Simulation summary

Q: What does HSE06 hybrid DFT give for a (11-20) slab of trigonal F6Rb2Rh (P-3m1) (11.8 Å thick film)?
A: The net spin moment is 0.11 Bohr magnetons per atom.

Q: What does SOGGA give for trigonal Ir2LaO6 (P-31m)?
A: The net spin moment is 0.31 Bohr magnetons per atom.

Task: estimate the DFT (PBEsol) result for monoclinic CrFe2Nb2Ru (C2/m).
Answer: net spin moment 0.17 Bohr magnetons per atom

Task: estimate the HSE12s result for a (11-20) slab of rhombohedral Fe2LaSi (R3m) (3.9 Å thick film).
Answer: net spin moment 1.27 Bohr magnetons per atom